Relaxed structures from a DFT study of Cd on Si's site at the perfect 60° dislocation in Si (Fd-3m)

They can include metastable forms and reference structures, such as a clean host or a free molecule. Learned potentials proposed many of the starting structures, and made any amorphous part.

The defect in the dipole's cell (CdSi575, charge +2, net moment 0.2 μB), relaxed in r2SCAN:
576
Lattice="18.2425 -18.9558 -1.0481 21.6862 18.9558 0.6063 0 0 15.3992" pbc="T T T"
Si 17.628 -2.764 -0.062
Si 23.809 -0.431 -0.139
Si 25.943 0.415 -0.104
Si 19.813 -16.201 -0.008
Si 15.415 -15.432 0.013
Si 22.101 -15.403 0.011
Si 20.042 -6.731 0.047
Si 15.474 -3.599 -0.001
Si 22.096 -3.576 -0.025
Si 24.305 -2.764 0.004
Si 15.616 -13.085 0.109
Si 22.269 -13.035 0.062
Si 17.827 -12.257 0.07
Si 24.544 -12.273 0.108
Si 17.88 -9.897 0.094
Si 24.591 -9.88 0.107
Si 20.093 -9.094 0.074
Si 13.494 -6.837 0.132
Si 26.841 -6.657 0.131
Si 15.638 -5.953 0.076
Si 22.254 -5.939 0.052
Si 11.299 -3.175 0.134
Si 13.53 -9.157 0.158
Si 26.849 -9.082 0.171
Si 29.094 -5.766 0.198
Si 29.094 -3.31 0.161
Si 11.329 -9.891 0.324
Si 31.537 -2.633 0.346
Si 10.895 -0.927 0.325
Si 9.127 -6.143 0.466
Si 38.793 -0.428 0.499
Si 32.252 -0.329 0.456
Si 34.511 0.396 0.513
Si 6.914 -6.792 0.588
Si 9.145 -3.858 0.582
Si 4.994 -2.741 0.748
Si 34.855 2.744 0.652
Si 30.734 3.818 0.833
Si 33.006 6.758 0.857
Si 5.436 -0.407 0.96
Si 7.711 0.315 1.032
Si 1.141 0.411 0.961
Si 30.791 6.104 0.978
Si 8.401 2.622 1.13
Si 28.595 9.855 1.116
Si 10.848 3.29 1.344
Si 10.843 5.742 1.299
Si 26.442 6.792 1.32
Si 13.089 9.056 1.321
Si 26.399 9.118 1.296
Si 24.303 13.07 1.341
Si 29.051 0.824 1.39
Si 28.627 3.088 1.42
Si 17.68 5.908 1.442
Si 24.292 5.926 1.411
Si 13.098 6.631 1.366
Si 19.892 6.704 1.442
Si 19.839 9.069 1.405
Si 15.345 9.856 1.378
Si 22.049 9.876 1.378
Si 22.098 12.236 1.393
Si 15.391 12.251 1.372
Si 17.665 13.016 1.41
Si 24.462 15.421 1.413
Si 15.631 2.724 1.503
Si 17.843 3.543 1.528
Si 17.833 15.385 1.455
Si 20.118 16.184 1.467
Si 22.269 2.732 1.59
Si 24.404 3.573 1.558
Si 13.979 -0.455 1.673
Si 20.528 -0.424 1.747
Si 16.12 0.387 1.67
Si 22.703 0.392 1.771
Si 16.482 -16.236 1.921
Si 18.729 -15.402 1.916
Si 18.75 -3.574 1.881
Si 14.377 -2.805 1.918
Si 20.936 -2.771 1.878
Si 27.138 -0.34 1.863
Si 18.917 -13.043 1.985
Si 14.569 -12.264 2.046
Si 21.159 -12.244 1.986
Si 21.213 -9.877 1.999
Si 16.791 -9.101 2.024
Si 23.452 -9.091 2.022
Si 16.733 -6.747 2.003
Si 23.413 -6.713 1.989
Si 18.919 -5.935 1.964
Si 25.648 -5.904 2.033
Si 12.363 -3.906 2.039
Si 25.532 -3.524 1.961
Si 27.773 -2.643 2.031
Si 14.606 -9.927 2.079
Si 27.974 -9.926 2.115
Si 30.23 -6.626 2.144
Si 12.435 -6.188 2.109
Si 32.52 -5.885 2.243
Si 10.233 -9.163 2.286
Si 32.643 -3.498 2.277
Si 34.99 -2.764 2.339
Si 31.227 0.677 2.317
Si 10.229 -6.863 2.353
Si 35.511 -0.434 2.431
Si 37.772 0.376 2.443
Si 5.867 -5.964 2.534
Si 8.13 -2.947 2.539
Si 5.944 -3.637 2.64
Si 33.945 3.614 2.635
Si 31.745 2.933 2.695
Si 34.05 5.942 2.75
Si 10.85 -0.891 2.77
Si 2.189 -0.395 2.887
Si 4.476 0.409 2.926
Si 8.571 -0.665 2.952
Si 4.949 2.745 2.985
Si 29.707 6.825 2.952
Si 29.694 9.128 3.015
Si 7.297 3.466 3.055
Si 7.418 5.856 3.09
Si 27.545 6.038 3.237
Si 9.709 6.596 3.2
Si 11.963 9.896 3.227
Si 25.309 9.931 3.213
Si 25.347 12.259 3.249
Si 12.158 2.626 3.326
Si 14.29 5.875 3.314
Si 23.191 6.727 3.332
Si 16.485 9.067 3.313
Si 23.136 9.081 3.298
Si 18.723 9.854 3.329
Si 18.775 12.224 3.333
Si 21.014 13.026 3.327
Si 14.409 3.493 3.396
Si 27.634 3.713 3.407
Si 21.007 5.913 3.378
Si 16.526 6.686 3.355
Si 21.192 15.388 3.383
Si 23.434 16.223 3.362
Si 12.696 0.308 3.502
Si 18.981 2.742 3.49
Si 25.547 2.784 3.473
Si 21.157 3.554 3.49
Si 17.22 -0.425 3.64
Si 19.384 0.396 3.644
Si 23.895 -0.407 3.725
Si 19.804 -16.197 3.836
Si 15.485 -3.601 3.846
Si 22.102 -3.565 3.824
Si 11.223 -2.992 3.846
Si 17.634 -2.768 3.796
Si 26.051 0.472 3.762
Si 15.466 -15.435 3.871
Si 22.091 -15.396 3.856
Si 22.265 -13.031 3.911
Si 17.836 -12.255 3.92
Si 17.885 -9.893 3.943
Si 20.098 -9.09 3.923
Si 20.046 -6.725 3.894
Si 15.64 -5.956 3.932
Si 22.26 -5.932 3.9
Si 24.318 -2.753 3.855
Si 15.627 -13.08 3.951
Si 24.541 -12.271 3.955
Si 24.589 -9.879 3.956
Si 13.542 -9.182 4.037
Si 26.847 -9.084 4.02
Si 13.511 -6.871 4.037
Si 26.838 -6.661 3.979
Si 29.09 -5.776 4.043
Si 29.081 -3.328 4.001
Si 11.336 -9.904 4.178
Si 31.512 -2.659 4.191
Si 32.104 -0.335 4.237
Si 9.139 -6.09 4.303
Si 34.43 0.397 4.329
Si 6.925 -6.75 4.431
Si 9.139 -3.793 4.406
Si 38.809 -0.432 4.356
Si 34.931 2.726 4.519
Si 5.018 -2.741 4.609
Si 30.797 3.782 4.699
Si 33.014 6.744 4.71
Si 5.535 -0.417 4.849
Si 1.133 0.416 4.807
Si 30.802 6.079 4.831
Si 7.879 0.294 4.968
Si 8.432 2.629 4.989
Si 28.599 9.898 4.961
Si 26.422 6.867 5.117
Si 26.394 9.177 5.118
Si 10.861 3.298 5.202
Si 10.849 5.747 5.153
Si 13.101 6.633 5.218
Si 13.09 9.057 5.172
Si 15.347 9.855 5.229
Si 22.05 9.877 5.231
Si 15.395 12.247 5.223
Si 22.1 12.239 5.245
Si 24.308 13.07 5.196
Si 28.733 2.968 5.319
Si 17.68 5.906 5.298
Si 24.298 5.943 5.255
Si 19.893 6.704 5.3
Si 19.839 9.07 5.259
Si 17.668 13.011 5.261
Si 17.839 15.377 5.305
Si 24.476 15.424 5.273
Si 20.12 16.182 5.316
Si 15.622 2.726 5.362
Si 22.303 2.749 5.421
Si 17.84 3.54 5.399
Si 24.446 3.589 5.379
Si 13.848 -0.497 5.499
Si 16.017 0.378 5.51
Si 20.544 -0.418 5.583
Si 22.705 0.404 5.592
Si 18.758 -3.572 5.735
Si 20.943 -2.765 5.729
Si 27.24 -0.334 5.724
Si 16.508 -16.238 5.785
Si 18.746 -15.405 5.777
Si 18.92 -13.043 5.839
Si 21.161 -12.244 5.84
Si 23.414 -6.71 5.84
Si 18.931 -5.931 5.815
Si 12.292 -3.732 5.803
Si 25.538 -3.518 5.811
Si 14.381 -2.805 5.757
Si 14.597 -12.272 5.9
Si 14.631 -9.947 5.938
Si 21.213 -9.875 5.852
Si 16.802 -9.095 5.875
Si 23.453 -9.09 5.873
Si 16.746 -6.74 5.854
Si 12.39 -6.056 5.925
Si 25.65 -5.9 5.883
Si 27.787 -2.652 5.878
Si 27.974 -9.922 5.965
Si 30.23 -6.624 5.993
Si 10.244 -9.134 6.123
Si 32.521 -5.886 6.091
Si 32.646 -3.499 6.121
Si 10.224 -6.833 6.192
Si 34.99 -2.767 6.183
Si 35.48 -0.432 6.247
Si 31.379 0.643 6.222
Si 37.759 0.378 6.279
Si 5.883 -5.944 6.389
Si 8.192 -2.94 6.412
Si 29.098 0.873 6.404
Si 5.987 -3.616 6.504
Si 31.845 2.931 6.537
Si 34.023 3.626 6.486
Si 34.079 5.952 6.6
Si 2.167 -0.393 6.723
Si 4.435 0.417 6.738
Si 4.941 2.749 6.826
Si 29.715 6.864 6.778
Si 8.773 -0.717 6.909
Si 7.293 3.48 6.895
Si 7.415 5.865 6.936
Si 29.705 9.162 6.852
Si 27.513 6.192 7.036
Si 9.707 6.601 7.049
Si 27.579 3.911 7.085
Si 11.963 9.899 7.077
Si 25.323 9.931 7.069
Si 25.363 12.265 7.104
Si 12.155 2.597 7.185
Si 14.286 5.869 7.167
Si 21.025 5.915 7.232
Si 16.521 6.685 7.207
Si 23.208 6.732 7.185
Si 16.482 9.065 7.165
Si 23.147 9.087 7.151
Si 18.72 9.855 7.181
Si 18.772 12.224 7.186
Si 21.011 13.026 7.178
Si 21.185 15.387 7.234
Si 23.421 16.224 7.208
Si 19.031 2.751 7.348
Si 25.584 2.794 7.297
Si 14.397 3.485 7.25
Si 12.759 0.285 7.426
Si 21.228 3.558 7.353
Si 17.228 -0.414 7.46
Si 19.408 0.401 7.481
Si 17.632 -2.757 7.641
Si 23.83 -0.405 7.551
Si 25.97 0.441 7.555
Si 19.812 -16.201 7.699
Si 15.487 -15.436 7.736
Si 22.099 -15.403 7.714
Si 20.049 -6.723 7.748
Si 15.479 -3.591 7.701
Si 22.107 -3.561 7.675
Si 24.318 -2.743 7.701
Si 15.634 -13.084 7.813
Si 22.268 -13.035 7.764
Si 17.84 -12.251 7.774
Si 24.544 -12.273 7.809
Si 17.888 -9.891 7.796
Si 24.592 -9.878 7.808
Si 20.1 -9.087 7.776
Si 13.503 -6.825 7.831
Si 26.843 -6.654 7.829
Si 15.646 -5.944 7.777
Si 22.262 -5.928 7.752
Si 11.302 -3.167 7.833
Si 13.546 -9.142 7.855
Si 26.849 -9.08 7.871
Si 29.097 -5.768 7.894
Si 29.099 -3.315 7.851
Si 11.347 -9.867 8.019
Si 31.541 -2.652 8.042
Si 10.895 -0.92 8.025
Si 32.237 -0.349 8.134
Si 9.133 -6.129 8.165
Si 38.793 -0.427 8.21
Si 34.508 0.386 8.204
Si 6.915 -6.761 8.286
Si 9.148 -3.846 8.281
Si 4.995 -2.742 8.448
Si 34.96 2.722 8.38
Si 30.845 3.859 8.464
Si 33.034 6.784 8.544
Si 5.435 -0.407 8.661
Si 7.709 0.314 8.732
Si 1.142 0.41 8.668
Si 30.821 6.143 8.658
Si 8.397 2.622 8.829
Si 28.599 9.895 8.808
Si 29.056 0.918 8.851
Si 28.705 3.181 8.933
Si 10.842 3.29 9.043
Si 10.841 5.742 8.999
Si 26.436 6.866 8.994
Si 13.088 9.056 9.021
Si 26.399 9.175 8.989
Si 24.305 13.069 9.044
Si 17.683 5.911 9.144
Si 24.316 5.945 9.114
Si 13.096 6.631 9.067
Si 19.895 6.708 9.144
Si 19.84 9.072 9.106
Si 15.345 9.855 9.08
Si 22.05 9.879 9.079
Si 15.393 12.249 9.075
Si 22.099 12.239 9.094
Si 17.666 13.015 9.113
Si 24.463 15.421 9.115
Si 15.632 2.728 9.207
Si 17.844 3.546 9.235
Si 17.833 15.384 9.16
Si 20.118 16.185 9.17
Si 22.396 2.759 9.303
Si 24.574 3.602 9.257
Si 13.98 -0.449 9.375
Si 16.121 0.391 9.374
Si 20.561 -0.405 9.452
Si 27.209 -0.293 9.493
Si 22.747 0.411 9.474
Si 18.743 -15.401 9.635
Si 18.762 -3.562 9.582
Si 14.382 -2.798 9.619
Si 20.95 -2.755 9.578
Si 16.502 -16.24 9.655
Si 18.922 -13.041 9.691
Si 14.577 -12.257 9.745
Si 21.163 -12.239 9.69
Si 21.218 -9.87 9.701
Si 16.795 -9.095 9.725
Si 23.457 -9.082 9.723
Si 16.74 -6.74 9.704
Si 23.422 -6.7 9.688
Si 18.926 -5.924 9.664
Si 25.658 -5.886 9.731
Si 12.368 -3.895 9.739
Si 25.551 -3.498 9.655
Si 27.795 -2.613 9.714
Si 14.61 -9.921 9.779
Si 27.973 -9.926 9.815
Si 30.229 -6.626 9.844
Si 12.445 -6.174 9.808
Si 32.519 -5.888 9.947
Si 31.176 0.692 9.944
Si 10.254 -9.13 9.979
Si 32.638 -3.502 9.981
Si 34.984 -2.767 10.044
Si 10.241 -6.836 10.053
Si 35.487 -0.434 10.137
Si 5.867 -5.959 10.24
Si 8.13 -2.945 10.241
Si 37.758 0.377 10.15
Si 5.943 -3.633 10.344
Si 31.799 2.918 10.307
Si 33.991 3.625 10.316
Si 34.056 5.951 10.44
Si 10.848 -0.89 10.471
Si 2.19 -0.397 10.592
Si 4.477 0.407 10.629
Si 29.741 6.912 10.619
Si 8.57 -0.663 10.653
Si 4.949 2.744 10.687
Si 29.714 9.197 10.706
Si 7.296 3.465 10.756
Si 7.418 5.856 10.791
Si 27.893 3.914 10.944
Si 27.568 6.181 10.906
Si 9.708 6.596 10.9
Si 11.962 9.897 10.927
Si 25.313 9.932 10.926
Si 12.153 2.626 11.024
Si 14.289 5.875 11.013
Si 23.198 6.728 11.032
Si 16.484 9.068 11.015
Si 23.14 9.083 10.998
Si 18.723 9.856 11.03
Si 18.775 12.224 11.036
Si 25.349 12.26 10.957
Si 21.015 13.027 11.029
Si 14.402 3.493 11.093
Si 21.015 5.914 11.076
Si 16.524 6.688 11.054
Si 21.193 15.388 11.085
Si 23.436 16.22 11.066
Si 12.693 0.309 11.203
Si 19.012 2.745 11.178
Si 25.791 2.855 11.222
Si 21.2 3.556 11.173
Si 17.228 -0.424 11.339
Si 19.396 0.398 11.342
Si 23.97 -0.365 11.424
Si 26.161 0.511 11.439
Si 19.812 -16.198 11.549
Si 15.485 -3.604 11.545
Si 22.123 -3.541 11.523
Si 11.222 -2.991 11.548
Si 17.636 -2.768 11.495
Si 15.438 -15.434 11.585
Si 22.097 -15.396 11.562
Si 22.267 -13.03 11.613
Si 17.832 -12.253 11.622
Si 17.887 -9.89 11.644
Si 20.101 -9.083 11.623
Si 20.055 -6.714 11.593
Si 15.637 -5.961 11.632
Si 22.271 -5.914 11.599
Si 24.345 -2.724 11.552
Si 15.619 -13.08 11.654
Si 24.542 -12.269 11.656
Si 24.591 -9.877 11.656
Si 13.529 -9.194 11.735
Si 26.848 -9.082 11.72
Si 13.506 -6.879 11.737
Si 26.838 -6.658 11.678
Si 29.088 -5.772 11.742
Si 29.08 -3.322 11.692
Si 11.316 -9.917 11.872
Si 31.497 -2.651 11.886
Si 32.03 -0.312 11.906
Si 9.139 -6.089 12.006
Si 34.378 0.408 12.023
Si 6.925 -6.75 12.137
Si 9.138 -3.793 12.109
Si 38.802 -0.433 12.059
Si 34.885 2.735 12.236
Si 30.678 3.778 12.161
Si 5.019 -2.744 12.315
Si 32.989 6.723 12.395
Si 1.129 0.416 12.508
Si 30.757 6.065 12.497
Si 5.537 -0.419 12.551
Si 7.88 0.293 12.67
Si 8.433 2.628 12.69
Si 28.602 9.899 12.667
Si 26.433 6.847 12.845
Si 26.402 9.162 12.831
Si 10.86 3.298 12.902
Si 10.848 5.747 12.853
Si 13.1 6.633 12.917
Si 13.089 9.058 12.872
Si 15.345 9.855 12.93
Si 22.051 9.876 12.93
Si 15.393 12.248 12.926
Si 22.101 12.237 12.946
Si 24.31 13.065 12.904
Si 17.678 5.905 12.993
Si 24.302 5.943 12.954
Si 19.892 6.703 12.995
Si 19.839 9.069 12.957
Si 17.666 13.011 12.962
Si 17.835 15.377 13.008
Si 24.478 15.419 12.977
Si 20.118 16.181 13.017
Cd 28.548 2.619 13.078
Si 15.62 2.723 13.051
Si 22.346 2.751 13.098
Si 17.839 3.537 13.079
Si 24.506 3.593 13.065
Si 13.846 -0.502 13.196
Si 16.015 0.374 13.204
Si 20.563 -0.415 13.275
Si 22.733 0.406 13.284
Si 18.761 -3.573 13.433
Si 20.948 -2.764 13.426
Si 16.487 -16.236 13.49
Si 18.734 -15.404 13.479
Si 18.917 -13.044 13.538
Si 21.158 -12.244 13.539
Si 23.414 -6.711 13.539
Si 18.929 -5.933 13.514
Si 12.288 -3.742 13.502
Si 25.535 -3.52 13.511
Si 14.377 -2.812 13.456
Si 27.242 -0.338 13.471
Si 14.572 -12.281 13.597
Si 14.617 -9.954 13.638
Si 21.212 -9.875 13.55
Si 16.792 -9.1 13.574
Si 23.452 -9.09 13.572
Si 16.743 -6.744 13.553
Si 12.382 -6.069 13.625
Si 25.65 -5.903 13.584
Si 27.787 -2.667 13.579
Si 27.974 -9.921 13.664
Si 30.228 -6.618 13.694
Si 10.228 -9.159 13.825
Si 32.516 -5.875 13.791
Si 32.637 -3.483 13.82
Si 10.215 -6.853 13.892
Si 34.983 -2.76 13.882
Si 35.453 -0.422 13.939
Si 31.365 0.637 13.936
Si 37.742 0.38 13.974
Si 5.883 -5.953 14.097
Si 8.19 -2.944 14.115
Si 33.854 3.637 14.149
Si 5.987 -3.624 14.208
Si 31.599 2.957 14.179
Si 34.041 5.949 14.299
Si 2.169 -0.394 14.42
Si 4.438 0.418 14.438
Si 29.152 0.539 14.459
Si 4.949 2.749 14.527
Si 29.696 6.81 14.483
Si 8.773 -0.72 14.611
Si 7.298 3.48 14.596
Si 7.418 5.866 14.636
Si 29.691 9.119 14.55
Si 27.51 6.086 14.748
Si 9.709 6.602 14.748
Si 23.145 9.083 14.848
Si 11.963 9.902 14.777
Si 25.328 9.911 14.782
Si 25.365 12.249 14.81
Si 12.156 2.594 14.882
Si 14.4 3.482 14.945
Si 14.286 5.867 14.864
Si 21.018 5.911 14.925
Si 16.521 6.682 14.904
Si 23.202 6.728 14.883
Si 16.482 9.063 14.863
Si 18.719 9.852 14.879
Si 18.772 12.221 14.885
Si 21.01 13.023 14.877
Si 21.185 15.384 14.932
Si 23.421 16.224 14.907
Si 19.013 2.744 15.022
Si 21.205 3.55 15.016
Si 27.461 3.801 14.998
Si 12.758 0.281 15.124
Si 25.46 2.748 15.055
Si 17.224 -0.42 15.151
Si 19.404 0.395 15.168
